Simulation summary

compound & symmetry & case & measured & theory & remark & result \\
\hline
Al1 Ga1 S1 Se1 & P3m1 & nanosheet, 4-layer stack & - & rVV10 & doubtful & E$_{vac}$ − E$_{CBM}$ 3.60 eV \\
BiScTe3 & R3m & - & - & PET-OMat-S+D3(BJ) (machine-learned potential) & - & cell volume per atom 30.0 Å3/atom \\
Al1 Mn1 & - & (100)-oriented slab, roughly 8 angstroms thick, using the ordered phase's crystallographic axes, outermost aluminum atoms replaced by gallium & - & MS-PBEl & - & magnetic moment 1.38 μB per atom \\
Br3 Cd1 Tl1 & Pnma & (010) slab, t$_{film}$ = 6.1 Å & - & r2SCAN & - & specific surface energy 0.21 J/m2 \\
In2 Mn1 Ni1 O6 & P2$_1$/c & (010) slab, t$_{film}$ = 5.3 Å & - & r2SCAN & doubtful: the result may have an error that comes from the set-up or the analysis & maximum spin magnetic moment on a single atom 2.613 Bohr magnetons \\
Mo3 Se8 Ta1 & Pm & nanosheet, 1-layer & - & r2SCAN-L & - & DOS within ~0.2 eV of E$_F$ 0.384 states/eV per atom \\
SrNiSi & P4/nmm & neutral Ni interstitial, 24-atom cell & - & PBEsol & - & DOS within ~0.4 eV of E$_F$ 0.641 states/eV per atom \\
hexagonal YSi$_2$ & - & (10$\bar{1}$1) slab, t$_{film}$ = 15.7 Å & YSi2 (phase not stated): work function = 3.26 eV & LDA & - & workfunction 4.25 eV \\
Ba3 Fe2 O9 Sr1 & P$\bar{3}$m1 & neutral $\mathrm{V_{O}}$ defect (6-fold site), pure-element reservoirs, 45-atom supercell & - & PBEsol & not the ground state & formation enthalpy 1.28 eV \\
Br1 H4 P1 & P4/nmm & nanosheet, 1-layer & - & PBEsol+D3(BJ) & - & E$_{vac}$ − E$_{CBM}$ 1.01 eV \\
C1 Hf1 N1 Ti1 & Pmm2 & $\mathrm{Sn_{Ti}}$ defect (next to 2 C and 4 N), substitution level 1/8 & - & PBEsol & - & substitution energy 5.68 eV \\
C6 Ca1 & R$\bar{3}$m & (10$\bar{1}$0) slab, t$_{film}$ = 3.7 Å & bulk C6 Ca1 (R-3m): band gap = 0 eV (a metal, no gap) & r2SCAN+D3(BJ) & - & calculated bandgap 0.00 eV \\